Computed values

Formula & Method & Nb-I distance (reacting bond in the first reactant) [Å] & Nb-I Mayer bond order (reacting bond in the first reactant) & Hirshfeld charge on the Nb in the first reactant [e] & Si-H distance (reacting bond in the second reactant) [Å] & Si-H Mayer bond order (reacting bond in the second reactant) & Hirshfeld charge on the Si in the second reactant [e] \\
\hline
gas-phase ligand-exchange reaction NbI5 + SiH2Cl2 → NbHI4 + SiHCl2I & ωB97X-D3(BJ) & 2.60 & 1.27 & 0.46 & 1.47 & 0.94 & 0.35 \\